Cd6OS5 (P-4m2)
functional: HSE06
theoretical minimum direct band gap: 1.85 eV
theoretical E_g (with SOC): 1.83 eV

Ba2PbTiO6 (Fm-3m)
functional: HSE06
theoretical minimum direct band gap: 3.00 eV
theoretical E_g (with SOC): 2.97 eV

olivine-type Mg2GeS4
functional: r2SCAN
theoretical minimum direct band gap: 2.92 eV

rutile GeO2
functional: HSE06
theoretical minimum direct band gap: 3.74 eV
observed: band gap 4.68 eV (rutile)

Tl2Ge2O7 (Imma)
functional: HSE06
theoretical minimum direct band gap: 1.14 eV
theoretical E_g (with SOC): 1.14 eV

NH4NaLi2Lu3Be2F17 (P31c)
functional: HSE06
theoretical minimum direct band gap: 8.91 eV

Sr2Cd2SbAsF2 (Pmma)
functional: HSE06
theoretical minimum direct band gap: 1.68 eV
theoretical E_g (with SOC): 1.52 eV

Mg4HgAl2Te4Se4 (I-4m2)
functional: HSE06
theoretical minimum direct band gap: 2.01 eV
theoretical E_g (with SOC): 1.85 eV

LuBN2 (R-3c)
functional: HSE06
theoretical minimum direct band gap: 3.72 eV
theoretical E_g (with SOC): 3.69 eV

InAlN2 (Pna2_1)
functional: HSE06
theoretical minimum direct band gap: 2.78 eV
theoretical E_g (with SOC): 2.77 eV
observed: Al0.5In0.5N (alloy, wurtzite, P63mc): optical gap 2.56 eV (film, sputtered on sapphire, degenerate n-type 10^20-10^21 cm-3, Burstein-Moss shifted)

Mg4HgAl2Te8 (I-4m2)
functional: HSE06
theoretical minimum direct band gap: 1.77 eV
theoretical E_g (with SOC): 1.53 eV

Ba3Cd2Sb2F4 (I4/mmm)
functional: HSE06
theoretical minimum direct band gap: 1.08 eV
theoretical E_g (with SOC): 0.84 eV

BaSrPbTiO6 (I-4)
functional: HSE06
theoretical minimum direct band gap: 3.06 eV
theoretical E_g (with SOC): 3.08 eV

CsK3SnGe8 (I4mm)
functional: r2SCANh
theoretical minimum direct band gap: 1.91 eV
theoretical density: 3.67 g/cc
decomposition energy ΔE_d (compound minus competing phases): 64 meV/atom

Tl2SrO4 (Pnma)
functional: HSE06
theoretical minimum direct band gap: 1.19 eV

PrHS (P63/mmc)
functional: HSE06
remark: 4f levels left out
theoretical minimum direct band gap: 2.88 eV
theoretical E_g (with SOC): 2.87 eV

Ca(BF4)2 (I41/acd)
functional: HSE06
theoretical minimum direct band gap: 10.48 eV

ZnMnO2 (P3m1)
functional: HSE06
theoretical minimum direct band gap: 1.74 eV

CdIn2GeN4 (Pmn2_1)
functional: HSE06
theoretical minimum direct band gap: 1.40 eV
theoretical E_g (with SOC): 1.40 eV

B6P (R-3m)
functional: HSE06
theoretical minimum direct band gap: 3.47 eV

BaCuAlSi2S7 (P3_1)
functional: r2SCAN
theoretical minimum direct band gap: 1.88 eV

Li4TeO5 (P-1)
functional: r2SCAN
theoretical minimum direct band gap: 3.96 eV

Ca2Sm2MgMn4As4O4 (I4/mmm)
functional: r2SCAN
remark: 4f levels left out
theoretical minimum direct band gap: 1.08 eV

Ta2V4O9 (P-3c1)
functional: HSE06
theoretical minimum direct band gap: 2.29 eV